- CH3NH2/Ir(111): rev-vdW-DF2 shortest bond from adsorbate N to surface Ir 2.15 Å, C-H bond length within the adsorbate 1.10 Å, C-N bond length within the adsorbate 1.48 Å, N-H bond length within the adsorbate 1.03 Å